Calculated properties

formula & symmetry & theory & atomic volume [Å³/atom] \\
\hline
In1 N3 Sc1 Y1 & I4mm & PBEsol & 12.8 \\
Cl3 Cs4 I1 & Im$\bar{3}$m & PBEsol & 37.3 \\